Within r²SCAN+rVV10//rev-vdW-DF2, the reaction Ir(acac)(CO)2* + O* → Ir(acac)(CO)* + CO2* on Ir(111) precovered with 7.4 O per nm² (1.61 nm² cell, acac: acetylacetonate) (remark: the same calculation in rev-vdW-DF2 missed its lab check on clean surfaces' barriers; the clean surface's value is doubtful; the barrier may be too low, as DFT didn't follow the whole path; the clean surface's cell may differ in width) is found to have a TS energy shift, covered minus clean surface, gas-referenced of 2.10 eV. A gain peak (mostly the antisymmetric deformation of CH3 bonded to C) in the infrared difference spectrum (after less before, reacting groups only, field normal to the surface, 20 cm-1 line width) of the step O-H* + O-Si(nPr)Cl2* → (O)2Si(nPr)Cl* + HCl (earlier: Si(nPr)Cl3 binds at O-H and loses Cl as HCl) on amorphous SiO2 surface with 4.1 OH groups per nm² (cell area 1.5 nm²) was studied in r²SCAN+rVV10 (remark: not checked against measurements; one small patch, and a learned potential made the glass; the product may have lower forms), where its IR intensity gain per cell, expressed as a single line of equal peak height equals 2.3 km/mol. Within PBEsol on r²SCAN geometries, gallium at the titanium position (Ga_{Ti}) in TiTaN2 in No. 141 (ordered phase of the alloy) (remark: not checked against measurements) is found to have a solution energy of Ga relative to bulk Ga and bulk Ti of 4.22 eV. Within r²SCAN+rVV10, a free-standing (101) film of 6 cation layers cut from tetragonal (P42/nmc) Hf0.5Zr0.5O2 (indexed on a 3.6 × 3.6 × 5.2 Å cell, Hf and Zr in alternate planes, with 2 H2O taken up on each face, doped with 1 Si for Hf per 45 Å² cell, dopants in the outermost cation layer at the face with the higher vacuum level before doping) (remark: not checked against measurements; sensitive to the arrangement of H; the k-mesh can miss a band edge) is found to have an IE on the side of the slab with the higher vacuum level before doping of 6.65 eV, an ionization energy of the face with the lower pre-doping vacuum level of 6.56 eV, an EA at the face with the higher vacuum level prior to doping of 2.20 eV, an electron affinity on the side that had the lower vacuum level in the undoped film of 2.12 eV and a calculated band gap Eg (counting any surface states) of 4.45 eV. Within DD-PBE0 on HSE06 geometries, vanadium at the silicon position neighboring antisite silicon on the carbon sublattice in 4H-SiC in No. 186 (4H polytype, charge 0, spin 1/2, on the quasi-cubic site of C and the quasi-cubic site of Si, about C1 symmetry, nucleus: V with 4 C at 1.90 to 2.40 Å and 2 Si at 2.28 to 2.61 Å, part of the defect and with the most spin) (remark: not checked against measurements) is found to have a ⁵¹V nuclear quadrupole coupling constant (NQCC) of 3.74 MHz. Within r²SCAN on HSE06 geometries, a substitutional selenium dopant neighboring a substitutional nitrogen dopant (Se_{Si}–N_{Si}) in Si (charge 0, spin 1/2, about C3v symmetry, nucleus: Se with 3 Si at 2.42 to 2.43 Å, part of the defect, 2.42 Å from the atom with the most spin) (remark: the cell is far too small for this state; sensitive to the k-mesh; the isotropic part lacks core polarization; in a test radical the isotropic part was over 25% off the all-electron value) is found to have a Fermi contact hyperfine parameter a of ⁷⁷Se of 672 MHz and an anisotropic ⁷⁷Se hyperfine coupling constant b (A∥ = a + 2b) of 9.45 MHz. Within HSE06 ΔSCF on r²SCAN geometries, amorphous In-Ga oxide (In:Ga = 3:1) (defect-free, quenched sample 6) (remark: such values missed their lab check; a learned potential made the glass) is found to have a change in the mean O 1s − In 3d binding energy difference relative to crystalline In2O3 of -0.06 eV and a shift in the mean binding-energy separation (O 1s minus Ga 2p) with respect to crystalline β-Ga2O3 of -0.50 eV. Sc-doped polar orthorhombic HfO2 (Pca2₁) with Sc on 6.25% of cation sites and charge-compensating vacancies on 1.56% of O sites (epitaxially strained to the (111) plane of the polar phase at +3% biaxial strain, in its own lowest-energy orientation, single Hf30Sc2O63 SQS) was studied in LDA (remark: not checked against measurements), where its shortest axis of the pseudocubic unit cell equals 5.036 Å, its second-longest pseudocubic lattice parameter equals 5.060 Å and its pseudocubic long-axis length equals 5.235 Å. Within ωB97M-V/SMD//B3LYP-D4, the second transition state in the aqueous cleavage of the Ti-O bond of Ti(OH)3-OTi(OH)3 (a cluster model of TiO2) by two HF (3 further explicit waters, etchant at 1 mol/L, its parts already together, a path on which the metal first binds the new group; at this point: Ti-F forms) is found to have a WBI of the Ti–O bond to the leaving group of 0.72, an IAO charge on the central Ti atom of 1.54 e, an IAO-derived partial atomic charge on the O being displaced of -0.70 e and a forming-bond Ti–F Wiberg index of 0.08. Within binary-encounter-Bethe (BEB) theory on Hartree-Fock orbitals with an ωB97M-V threshold, gaseous Si(SiH3)Cl (name: chloro(silyl)silicon) (remark: this method missed its lab check) is found to have a maximum total EI cross section of 11.3 Å². a CuInP2Se6 monolayer isostructural with monolayer CuInP2S6 (εxx = εyy = +1%, relaxed from a polar configuration, dipole along +z) was studied in r²SCAN+rVV10 (remark: not checked against measurements), where its unit-cell parameter equals 6.480 Å, its thickness between the outermost atomic planes equals 3.49 Å, its 2D electric polarization along the upward surface normal equals 3.3 pC/m, its change in electrostatic potential from the vacuum below to the vacuum above equals 0.373 V and its mean in-plane 2D stress (tension > 0) equals 0.82 N/m. A substitutional aluminum dopant neighboring a substitutional aluminum dopant (Al_{Ge}–Al_{Ge}) in Ge (net spin moment: 0 μB for charge 0, 1 μB for charge -1) was studied in HISS (remark: a lower electronic state was found; the pair isn't bound at some charges; the carrier changes its orbital on the way; such barriers missed their lab check, and real ones can be far lower), where its ΔEb for hole capture, q = -1 (classical, from potential energy curves along the configuration coordinate) equals 0.02 eV. Within r2SCAN, an O atom (bonded to 1 In and 3 Ga; 3.75 Å from the defect) at an O vacancy holding one H (charge +1; as H on metal; the missing O was bonded to 1 In and 2 Ga; nearest metals Ga at 2.0 Å, In at 2.1 Å, Ga at 3.0 Å, Ga at 3.1 Å and Ga at 3.6 Å) in amorphous oxide of In and Ga in the atomic ratio 1:5 (remark: such values missed their lab check; a learned potential made the glass) is found to have a ¹⁷O quadrupole coupling constant (C_Q) of -2.37 MHz and a quadrupole asymmetry parameter η of 0.25. trisilylamine adsorbed on bare GaAs(110) (coverage 0.74 per nm², intact) was studied in RPBE-D3//r²SCAN+rVV10 (remark: the same calculation in r2SCAN+rVV10 missed its lab check), where its adsorption energy (negative if bound) equals -0.66 eV. Within HSE06, Si on O's site in alpha-Al2O3 in R-3c is found to have a lattice relaxation energy for hole capture by the +3 charge state of 1.85 eV, a mean phonon energy of the q → q + 1 hole-capture transition with q = +3 of 72 meV, a Huang–Rhys factor S (lower bound, hole capture, q = +3) of 25.6, a classical NMP hole-capture barrier (initial charge state +3) of 0.79 eV and a luminescence band maximum for radiative capture of a hole by the defect with charge +3 of 2.41 eV. Reacted Hf(NEtMe)4 (split into C9H24HfN3 (on Mo and O) and C3H8N (on Mo)) on O(2×1)/Mo(110) with threefold-hollow adsorption at θ_O = 0.5 (surface concentration Γ = 0.55 nm⁻²) was studied in r²SCAN on r²SCAN+rVV10 geometries (remark: other products may be lower), where its electron work function (EWF) with adsorbate equals 3.88 eV. Within r²SCAN+rVV10//rev-vdW-DF2, the surface reaction hfac(ads) + NH3(ads) → Hhfac(ads) + NH2(ads) on Rh(100) (Hhfac: hexafluoroacetylacetone (enol), hfac: hexafluoroacetylacetonate) (remark: not checked against measurements) is found to have a reaction energy for separately adsorbed reactants and products of -0.22 eV. Within LAK with a full core hole on r²SCAN geometries, an O atom (of a hydroxyl; neighbours Zn at 2.04 Å (which has 5 O), In at 2.22 Å (6 O); H at 0.972 Å; 0.97 Å from the defect) at interstitial H (charge +1; as a hydroxyl; nearest metals Zn at 2.5 Å, Ga at 2.6 Å, In at 2.6 Å, Zn at 2.9 Å and In at 3.1 Å) in InGaZnO4 quenched into the amorphous state at 270 K ps⁻¹ (broadened by 1 eV, energy scale aligned to the experimental peak of ZnO) (remark: not checked against measurements; a learned potential made the glass) is found to have an O K-edge σ_abs at peak 1 of 2 of 1.47 Mb and a σ_abs at O K-edge peak 2 of 2 of 0.89 Mb. An ordered monolayer of the carboxylic acid C5H10O2 (R-COOH → RCOO* + H*, R = butyl, H* on a surface anion) on uncovered β-Ga2O3 (010) surface was studied in r²SCAN+rVV10 on rev-vdW-DF2 geometries (remark: this kind of calculation missed its lab check), where its packing density with the lowest energy per molecule among 1.46, 2.91 and 4.37 equals 1.46 molecules/nm². Vacancy-mediated gallium diffusion in RuTi in No. 221 (at a Ru lattice site with a paired Ru vacancy, rich limits bounded by the pure elements or by spontaneously forming vacancies, no competing compounds included) was studied in RPBE on r²SCAN geometries (remark: the same calculation in r2SCAN missed its lab check; an upper bound; diffusion in real samples may be far faster), where its diffusion activation energy at the equilibrium vacancy concentration under Ru-rich conditions equals 6.33 eV and its diffusion activation energy at the equilibrium vacancy concentration under Ti-rich conditions equals 4.85 eV. W on Hf's site next to a vacancy of Hf in monoclinic HfO2 in P21/c (net spin 1 μB at charge +1 and 0 μB at charge 0, in a metastable form at charge 0) was studied in r2SCAN (remark: one charge is never the lowest (negative U); from an extrapolated curve; such values missed their lab check), where its reorganisation energy λ for q = +1, starting at the q = 0 equilibrium geometry equals 1.21 eV and its Huang–Rhys factor S for relaxation in charge state +1 from the geometry of charge state 0 equals 46. Within HSE06 (relaxed in HSE06), interstitial H in amorphous In-Sn-Zn oxide (In:Sn:Zn = 4:1:1) (150-atom sample no. 1, Fermi level at the conduction band minimum, against ½H2) (remark: a learned potential made the glass; not checked against measurements) is found to have a min. E_f over sites (charge state +1) of -1.40 eV and an E_form at the most stable site (q = -1, hydride only for q = -1) of 0.94 eV. the reaction HCOOH* → COOH* + H* on Ru(0001) precovered with 2.0 CH2CHCHCH2 per nm² (1.02 nm² cell) was studied in harmonic transition-state theory on optB88-vdW//rev-vdW-DF2 (remark: the same calculation in rev-vdW-DF2 missed its lab check on clean surfaces' barriers), where its log₁₀ of the forward rate constant kf (s⁻¹) at 200 °C equals 9.5, its log₁₀ of the forward rate constant kf (s⁻¹) at 300 °C equals 10.0, its log₁₀ of the forward rate constant kf (s⁻¹) at 400 °C equals 10.4 and its lg(k_rev/s⁻¹) at 300 °C, site-normalised, unit coverages equals 2.8. the gas-phase dissociative electron attachment e⁻ + La(NHMe)3 → La(NHMe)2⁻ + NHMe was studied in r²SCAN-D4//ωB97X-D3(BJ) (remark: not checked against measurements), where its minimum energy thermochemically required for the reaction at 0 K equals 2.90 eV. Within ωB97X-D3(BJ), the transition state of the gas-phase ligand exchange TiCpCl3 + Al(CH3)3 → Ti(CH3)Cl3 + Al(CH3)2Cp (step 1 of 2 along the singlet reaction coordinate) is found to have an imaginary frequency ν‡ (absolute value) of 147 cm-1, a Ti–Al bond length (additional bond between the reactants) of 2.87 Å, a Mayer bond order of the additional Ti–Al bond between the two reactants of 0.19 and a sum of Hirshfeld charges on the atoms of the first reactant of -0.01 e. The etch step (*N)3SiF + CH3F(g) → (*N)2SiF2 + *N(CH3) (CH3F breaking the Si-N back bond) on amorphous Si3N4 with 4.3 F and 4.3 NH per nm² (at the Si that starts bonded to F at 1.58, N at 1.73, N at 1.77 and N at 1.80 Å, whose 1.80 Å bond breaks, 1.16 nm² cell) was studied in r²SCAN+rVV10 (remark: this method missed its lab check on barriers; a lower path may exist; a structure isn't fully relaxed; its edge-sharing tetrahedra may be unusually reactive; one patch of a glass that a learned potential made; one site of one small amorphous model; the surface is metastable, as it has a lower form), where its reaction barrier measured from the adsorbed initial state equals 2.25 eV, its ΔE‡ measured from the separated reactants equals 1.85 eV, its reverse barrier equals 3.05 eV and its effective activation energy Ea,eff (greatest rise from any state to any later state) equals 2.25 eV. Within ωB97M-V/SMD//B3LYP-D4, the third transition state in the aqueous cleavage of the Ge-Ge bond of Ge(GeH3)(OH)2-GeH3 (a cluster model of germanium) by F⁻ (1 further explicit water, etchant at 1 mol/L, associative path; at this point: H transfer) is found to have an IAO charge on the central Ge atom of 1.36 e and an IAO-derived partial atomic charge on the Ge being displaced of -0.08 e. Pbca-type antipolar HfO2 with a cation-site La fraction of 12.5% and a compensating O-site vacancy fraction of 3.12%, dopants filled successively into adjacent cation planes normal to the polar-phase c axis (fully relaxed Hf28La4O62 supercell) was studied in PBEsol (remark: not checked against measurements; the polar phase is strongly distorted), where its energy relative to the polar o-phase (Pca2_1) equals -12.0 meV per formula unit. a Si dangling bond (backed by two Si and one O) with added O near the interface of HfO2/SiO2 on Si(001) (distance from interface 1 0.6 Å, within Si, upper (001) face adjoining SiO2) was studied in r2SCAN (remark: one site in one model; one charge is only metastable; a lower structure may be missing; the passivant also bonds to other atoms; the same calculation in HSE06 missed its lab check), where its Et − Ev (0/-1), Si equals -0.20 eV. Within ωB97M-V/SMD//B3LYP-D4, the second transition state in the aqueous cleavage of the Si-C bond of SiF3-CH2Cl (a cluster model of a low-k film, as made or after a plasma) by F⁻ (3 further explicit waters, etchant at 1 mol/L, associative path; at this point: Si-O forms) is found to have a WBI of the Si–C bond to the leaving group of 0.71, an IAO charge on the central Si atom of 1.94 e, an IAO-derived partial atomic charge on the C being displaced of -0.71 e and a forming-bond Si–O Wiberg index of 0.06. Within r²SCAN+rVV10, the reaction Si-O + HBr → Si-Br + H-O of one molecule with one Si-O bond in glassy SiO_x at x = 1.75 (Si40O70 structural model) (for one representative 1.63 Å Si–O bond, attacked Si coordinated by 4 O, leaving O by 2 Si, Si–O–Si angle 137°) (remark: the glass is a bond-switching model; rough, as the saddle's unstable mode wasn't resolved) is found to have a change in zero-point energy from the isolated gas molecule and empty glass to the transition state of 0.10 eV. the second intermediate in the aqueous cleavage of the Si-N bond of Si(NHSiH3)2(OH)-NHSiH3 (a cluster model of silicon nitride) by HF with H3PO4 (3 further explicit waters, etchant at 1 mol/L, its parts already together, associative path; at this point: adduct) was studied in ωB97M-V/SMD//B3LYP-D4, where its WBI of the Si–N bond to the leaving group equals 0.53.